In$_{3}$Te$_{4}$ (indium telluride) (space group #166), $\mathrm{Li_{In}}$ (site 1 of 2), on 1 of 12 sublattice sites
functional: rVV10
density of states within about 0.4 eV of the Fermi level: 0.356 states/eV per atom

CaTi2Ir3 (space group P4/mmm), (110) surface, 8.6 Å film
functional: r2SCAN+SOC
computed band gap: 0.00 eV